DFT results

F-bearing a-SiO2 + 0.7 HF(ads)/nm² in a rearranged geometry, 1.45 nm² cell by r2SCAN+rVV10 (remark: a rebuilt layer, which a real surface needn't reach; from a provisional projection; one patch of a glass that a learned potential made) -> average H–O ICOHP of added H bonded to 1 O -9.25 eV, mean ICOBI per H–O bond, added H with 1 O neighbours 0.78